Simulation summary

- alpha′-CoFe, (110) facet, film thickness 6.0 Å: DFT-PBEsol magnetization M 2.3 μB per atom
- WVO<sub>4</sub> (Cmmm, No. 65): DFT-PBE magnetization M 0.4 μB per atom
- MnZnSe2 (P3m1): DFT (LDA) magnetization M 1.2 μB per atom
- HfAl, (11-20) surface slab, approximately 8 Å thick, with Mn on the outermost Al sites: DFT-PBE magnetization M 0.5 μB per atom
- CuO, (101) film, about 8 Å thick, with S for the outermost O: AM05 magnetization M 0.0 μB per atom
- MoFePtNi (P4mm, No. 99), (110) facet, film thickness 3.8 Å: DFT-PBE magnetization M 0.9 μB per atom
- Mn<sub>2</sub>Sb (P4/nmm, No. 129), (100) facet, film thickness 3.9 Å: DFT-PBEsol (remark: not the ground state) magnetization M 2.2 μB per atom
- Mn<sub>2</sub>ZnAl (P4/mmm, No. 123), (110) facet, film thickness 3.8 Å: DFT-PBEsol magnetization M 1.7 μB per atom
- CsCl-type FeAl, (110) facet, film thickness 8.2 Å: DFT-r2SCAN magnetization M 1.1 μB per atom
- Ru, (10-10) surface slab, approximately 9 Å thick, with Co on the outermost Ru sites: DFT (LDA) magnetization M 0.3 μB per atom
- RuCoNi (P3m1, No. 156), (11-20) facet, film thickness 3.8 Å: DFT-PBEsol magnetization M 0.8 μB per atom
- (1 1 0) CoLiO₂ surface (P4/mmm), d_slab = 6.3 Å: DFT-PBE magnetization M 0.6 μB per atom